DFT results

We ran DD-PBE0 on HSE06 geometries on a Zn-for-Ga substitution adjacent to a Mn-for-Ga substitution in wurtzite gallium mononitride (charge -1, spin 2, about Cs symmetry, nucleus: Ga with 4 N at 1.95 Å, 3.2 Å from the atom with the most spin, mean of 2 alike) (remark: the isotropic part lacks core polarization) and found that its Fermi contact term for ⁶⁹Ga is 9.47 MHz and its axial hyperfine coupling constant b of ⁶⁹Ga (with A∥ = a + 2b) is 0.69 MHz.